Simulation summary

CaAuO₂ in Cmmm, orthorhombic | r2SCAN meta-GGA | compression modulus 115 GPa
ilmenite-type zinc metatitanate in R3̄, rhombohedral, uniaxial [0001] strain of -1% | rigid-ion Morse (force field) | mean atomic volume 10 Å3/atom
CaSn₃ in Pm3̄m, cubic | MACE-MPA-0 (machine-learned potential) | compression modulus 42 GPa
ZnTe in P6422 | PBEsol+D3(BJ) | calculated bandgap energy 0.7 eV [experiment: ZnTe (F-43m): band gap 2.26 eV (bulk)]
NaHgPS₄ in I4̄, tetragonal | PET-MAD-S 1.6+D3(BJ) (machine-learned potential) | E_form -0.6 eV/atom
In₆MoO₁₂ in R3̄, rhombohedral | r2SCAN meta-GGA (remark: doubtful) | electron band mass 2.45 m_0
CrB-type tantalum monoboride | PET-MAD-S 1.6 (machine-learned potential) | E_form -0.9 eV/atom
Al₃Mo₂Cu in P4/mmm, tetragonal | DFT (PBEsol) | mean atomic volume 15 Å3/atom
germanium carbide in P3m1, trigonal, at 4 GPa | DFT-LDA | electron band mass 0.48 m_0
BiTeSe3 in P21/m, at 6 GPa | WC | DOS within ~0.2 eV of E_F 0.136 states/eV per atom
CdZn₃S₂Se₂ in Cmm2, orthorhombic, in the PbZn₃S₂Se₂ lattice | SOGGA11-X | calculated bandgap energy 3.5 eV
Ga₃N₂As in I4̄m2, tetragonal | HSE06 hybrid DFT | calculated bandgap energy 0.0 eV
Fe₆PtPd in Cm, monoclinic | HSE06 hybrid DFT | total magnetic moment per atom 2.4 μ_B/atom
magnesium orthogermanate in Cmc2₁, orthorhombic | r2SCAN meta-GGA | harmonic mean of the directional hole effective masses 1.748 m_0
CsHgNO₃Cl₂ in P6₃/mmc, hexagonal | LAK (remark: doubtful: it includes the strain energy of another functional's geometry) | E_form -1.0 eV/atom
IrTi₇ in I4/mmm, tetragonal | vdW-DF (remark: doubtful: it includes the strain energy of another functional's geometry) | ΔE relative to Fm3̄m -110.0 meV/atom